crystal; symmetry; system; functional; result
cubic perovskite potassium trifluoromagnesate; Pm3̄m; biaxially strained by +3.6% in the (001) plane; PBEsol+D3(BJ); "E(ε) − E(0) 14.49 meV atom⁻¹; half-trace of the in-plane stress tensor (compression negative) 5.072 GPa"
scheelite hafnium germanate; -; ε_[110] = +1.5%, uniaxial; SevenNet-0 (machine-learned potential); "E(ε) − E(0) 1.619 meV atom⁻¹; uniaxial stress (tension positive) 3.278 GPa"
Cd₅S₂SeTe₂; I4̄m2; ε_[001] = +2.4%, uniaxial; AM05; "E(ε) − E(0) 1.345 meV atom⁻¹; uniaxial stress (tension positive) 0.610 GPa"
CdZn₂In₂O₆; R3m; biaxially strained by -1.6% in the (112̄0) plane; SevenNet-l3i5 (machine-learned potential); "E(ε) − E(0) 3.466 meV atom⁻¹; half-trace of the in-plane stress tensor (compression negative) -2.446 GPa"